At the LAK on r2SCAN geometries level, an O atom (bonded to 4 In; 3.61 Å from the defect) at an O vacancy (charge +2; the missing O was bonded to 4 In; nearest metals In at 2.1 Å, In at 2.4 Å, In at 2.6 Å, In at 3.1 Å and In at 3.1 Å) in amorphous indium-zinc oxide (5:1 In:Zn) (remark: such values missed their lab check; a learned potential made the glass) shows a C_Q(¹⁷O) of -2.63 MHz.
According to HSE06 on r2SCAN geometries, an O atom (bonded to 1 In and 3 Ga; 2.97 Å from the defect) at an O vacancy holding one H (charge +1; as H on metal; the missing O was bonded to 1 In, 1 Ga and 2 Zn; nearest metals Zn at 1.9 Å, Zn at 2.0 Å, Ga at 2.1 Å, In at 2.4 Å and In at 3.3 Å) in amorphous In-Ga-Zn oxide (In:Ga:Zn = 2:3:1) (remark: such values missed their lab check; a learned potential made the glass) has a C_Q(¹⁷O) of 3.12 MHz.
According to LAK on r2SCAN geometries, an O atom (bonded to 1 Ga and 2 Zn at 1.81 to 1.91 Å) in amorphous Ga-Zn oxide (Ga:Zn = 1:1) (defect-free, quenched sample 6) (remark: such values missed their lab check; a learned potential made the glass; the sign means little, as η is near 1) has a C_Q(¹⁷O) of 4.39 MHz.
According to r2SCAN with semicore states, an O atom (bonded to 2 In and 1 Ga at 1.79 to 2.30 Å) in amorphous indium-gallium oxide (1:2 In:Ga) (defect-free, melt-quenched sample 5) (remark: such values missed their lab check; a learned potential made the glass) has a C_Q(¹⁷O) of 5.83 MHz.
According to DFT-r2SCAN, an O atom (bonded to 2 In and 1 Zn; to 2 In and 2 Zn without the defect; 2.66 Å from the defect) at an O vacancy (charge +2; the missing O was bonded to 1 In and 4 Zn; nearest metals Zn at 2.0 Å, Zn at 2.1 Å, Zn at 2.3 Å, In at 2.4 Å and Zn at 3.0 Å) in amorphous indium-zinc oxide (1:3 In:Zn) (remark: such values missed their lab check; a learned potential made the glass; includes a lasting rearrangement of the glass) has a C_Q(¹⁷O) of -3.62 MHz and an asymmetry parameter of the nuclear quadrupole interaction of 0.81.
At the LAK on r2SCAN geometries level, an O atom (neighbours Zn at 1.98 Å (which has 4 O), Zn at 2.00 Å (4 O), Zn at 2.16 Å (4 O), In at 2.20 Å (5 O); 1.61 Å from the defect) at an O vacancy (charge +2; the missing O was bonded to 1 In and 3 Zn; nearest metals Zn at 1.8 Å, Zn at 2.0 Å, In at 2.7 Å, Zn at 2.7 Å and In at 3.3 Å) in amorphous In-Zn oxide (In:Zn = 2:1) (remark: such values missed their lab check; a learned potential made the glass) shows a C_Q(¹⁷O) of -1.85 MHz and an asymmetry parameter of the nuclear quadrupole interaction of 0.48.
At the DFT-r2SCAN level, an O atom (bonded to 1 In and 2 Ga; 3.69 Å from the defect) at interstitial H (charge -1; as H on metal; nearest metals Ga at 1.8 Å, In at 1.9 Å, Ga at 2.2 Å, Ga at 3.2 Å and Ga at 3.3 Å) in amorphous In-Ga-Zn oxide (In:Ga:Zn = 1:4:1) (remark: such values missed their lab check; a learned potential made the glass; usually not the lowest form at this charge; includes a lasting rearrangement of the glass) shows a C_Q(¹⁷O) of 3.95 MHz and an asymmetry parameter of the nuclear quadrupole interaction of 0.49.
According to HSE06 on r2SCAN geometries, an O atom (bonded to 1 In and 2 Zn; 2.89 Å from the defect) at interstitial H (charge +1; as a hydroxyl; nearest metals Zn at 2.5 Å, Zn at 2.5 Å, In at 2.7 Å, In at 2.7 Å and In at 2.7 Å) in amorphous oxide with a metal composition of In:Ga:Zn = 1:1:2 (remark: such values missed their lab check; a learned potential made the glass; includes a lasting rearrangement of the glass) has a C_Q(¹⁷O) of 5.71 MHz.
According to LAK on r2SCAN geometries, an O atom (bonded to 2 In, 1 Ga and 1 Zn; 3.95 Å from the defect) at an O vacancy (charge +2; the missing O was bonded to 1 In, 1 Ga and 1 Zn; nearest metals Zn at 2.7 Å, Zn at 2.7 Å, Ga at 2.8 Å, In at 3.1 Å and Ga at 3.6 Å) in amorphous oxide with a metal composition of In:Ga:Zn = 2:1:2 (remark: such values missed their lab check; a learned potential made the glass; includes a lasting rearrangement of the glass) has a C_Q(¹⁷O) of -2.03 MHz.
According to LAK on r2SCAN geometries, an O atom (bonded to 3 In and 1 Ga at 1.97 to 2.29 Å) in amorphous indium-gallium oxide (3:1 In:Ga) (defect-free, melt-quenched sample 7) (remark: such values missed their lab check; a learned potential made the glass) has a C_Q(¹⁷O) of 2.56 MHz.
According to DFT-r2SCAN, an O atom (bonded to 4 In; 3.29 Å from the defect) at interstitial H (charge +1; as a hydroxyl; nearest metals Zn at 2.5 Å, In at 2.8 Å, In at 2.9 Å, In at 2.9 Å and In at 3.0 Å) in amorphous oxide with a metal composition of In:Ga:Zn = 10:1:1 (remark: such values missed their lab check; a learned potential made the glass; the sign means little, as η is near 1) has a C_Q(¹⁷O) of -1.42 MHz and an asymmetry parameter of the nuclear quadrupole interaction of 0.95.
According to HSE06 on r2SCAN geometries, an O atom (bonded to 2 Ga; 3.20 Å from the defect) at an O vacancy with one H 2.9 Å away (charge -1; as H on metal; the missing O was bonded to 3 Ga; the metals nearest to the vacant site are Ga at 1.5 Å, Ga at 1.6 Å, Ga at 2.1 Å, Ga at 3.1 Å and Ga at 3.5 Å) in amorphous gallium-zinc oxide (5:1 Ga:Zn) (remark: such values missed their lab check; a learned potential made the glass; metals trap two of the electrons) has a C_Q(¹⁷O) of 5.29 MHz.
According to LAK on r2SCAN geometries, an O atom (bonded to 1 Ga and 2 Zn at 1.81 to 1.94 Å) in amorphous oxide with a metal composition of In:Ga:Zn = 1:3:6 (defect-free, melt-quenched sample 5) (remark: such values missed their lab check; a learned potential made the glass) has a C_Q(¹⁷O) of 5.10 MHz.
At the DFT-r2SCAN level, an O atom (neighbours Ga at 1.82 Å (which has 4 O), Ga at 1.88 Å (5 O), Zn at 1.97 Å (5 O); 2.64 Å from the defect) at an O vacancy holding one H (charge -1; as H on metal; the missing O was bonded to 2 Ga and 1 Zn; nearest metals Ga at 1.7 Å, Zn at 2.0 Å, Ga at 2.5 Å, Zn at 3.0 Å and Ga at 3.1 Å) in amorphous gallium-zinc oxide (2:1 Ga:Zn) (remark: such values missed their lab check; a learned potential made the glass; metals trap two of the electrons) shows a C_Q(¹⁷O) of 5.59 MHz and an asymmetry parameter of the nuclear quadrupole interaction of 0.32.
According to HSE06 on r2SCAN geometries, an O atom (bonded to 1 In and 3 Zn; 3.21 Å from the defect) at interstitial H (charge +1; as a hydroxyl; nearest metals Zn at 2.4 Å, Zn at 2.6 Å, Zn at 2.6 Å, Zn at 2.8 Å and Zn at 2.9 Å) in amorphous indium-zinc oxide (1:5 In:Zn) (remark: such values missed their lab check; a learned potential made the glass; includes a lasting rearrangement of the glass) has a C_Q(¹⁷O) of -2.19 MHz.
At the DFT-r2SCAN level, an O atom (bonded to 1 In and 3 Zn; 3.43 Å from the defect) at interstitial H (charge -1; as a hydroxyl; nearest metals Zn at 2.5 Å, Zn at 2.7 Å, In at 2.8 Å, Zn at 2.8 Å and In at 3.1 Å) in amorphous indium-zinc oxide (1:2 In:Zn) (remark: such values missed their lab check; a learned potential made the glass; it may ionize in a larger cell; metals trap two of the electrons, and in HSE06 such forms are almost never as stable as charge +1; includes a lasting rearrangement of the glass) shows a C_Q(¹⁷O) of -1.21 MHz and an asymmetry parameter of the nuclear quadrupole interaction of 0.46.
According to LAK on r2SCAN geometries, an O atom (bonded to 3 Ga at 1.82 to 1.94 Å) in amorphous indium-gallium oxide (1:5 In:Ga) (defect-free, melt-quenched sample 6) (remark: such values missed their lab check; a learned potential made the glass) has a C_Q(¹⁷O) of 5.61 MHz.
According to LAK on r2SCAN geometries, an O atom (bonded to 3 In and 1 Zn at 1.96 to 2.39 Å) in amorphous oxide with a metal composition of In:Ga:Zn = 1:2:1 (defect-free, melt-quenched sample 8) (remark: such values missed their lab check; a learned potential made the glass; the sign means little, as η is near 1) has a C_Q(¹⁷O) of -2.07 MHz.
According to LAK on r2SCAN geometries, an O atom (bonded to 2 Ga and 1 Zn; 2.74 Å from the defect) at an O vacancy (charge +2; the missing O was bonded to 1 Ga and 2 Zn; nearest metals Zn at 1.7 Å, Ga at 2.6 Å, Zn at 3.1 Å, Zn at 3.2 Å and Ga at 3.3 Å) in amorphous gallium-zinc oxide (1:2 Ga:Zn) (remark: such values missed their lab check; a learned potential made the glass) has a C_Q(¹⁷O) of 2.87 MHz.
According to HSE06 on r2SCAN geometries, an O atom (bonded to 2 Ga and 2 Zn; 3.19 Å from the defect) at an O vacancy holding two H (charge 0; as two H on metals; the missing O was bonded to 2 In, 1 Ga and 1 Zn; nearest metals In at 2.0 Å, In at 2.2 Å, Ga at 2.3 Å, Zn at 2.8 Å and Ga at 3.3 Å) in amorphous oxide with a metal composition of In:Ga:Zn = 3:1:2 (remark: such values missed their lab check; a learned potential made the glass; includes a lasting rearrangement of the glass) has a C_Q(¹⁷O) of -4.10 MHz.
At the LAK on r2SCAN geometries level, an O atom (bonded to 3 In at 2.07 to 2.16 Å) in amorphous indium-gallium oxide (1:1 In:Ga) (defect-free, melt-quenched sample 8) (remark: such values missed their lab check; a learned potential made the glass; the sign means little, as η is near 1) shows a C_Q(¹⁷O) of -2.73 MHz.
According to DFT-r2SCAN, an O atom (bonded to 4 Ga; 3.72 Å from the defect) at interstitial H (charge +1; as a hydroxyl; nearest metals Ga at 2.4 Å, Ga at 2.4 Å, Ga at 2.4 Å, In at 2.8 Å and In at 2.9 Å) in amorphous indium-gallium oxide (2:1 In:Ga) (remark: such values missed their lab check; a learned potential made the glass) has a C_Q(¹⁷O) of 1.64 MHz and an asymmetry parameter of the nuclear quadrupole interaction of 0.33.
According to LAK on r2SCAN geometries, an O atom (bonded to 2 In, 1 Ga and 1 Zn; 3.78 Å from the defect) at an O vacancy (charge +2; the missing O was bonded to 2 In and 2 Zn; nearest metals Zn at 2.1 Å, In at 2.2 Å, In at 2.3 Å, Zn at 2.5 Å and Ga at 2.7 Å) in non-crystalline InGaZnO4 formed by cooling at 3 kelvin per picosecond (remark: such values missed their lab check; a learned potential made the glass; includes a lasting rearrangement of the glass) has a C_Q(¹⁷O) of 2.05 MHz.
At the LAK on r2SCAN geometries level, an O atom (bonded to 3 Ga at 1.82 to 1.93 Å) (the lower in coupling of 2 such) in amorphous Ga2O3 (defect-free, melt-quenched sample 7) (remark: such values missed their lab check; a learned potential made the glass) shows a C_Q(¹⁷O) of 3.32 MHz.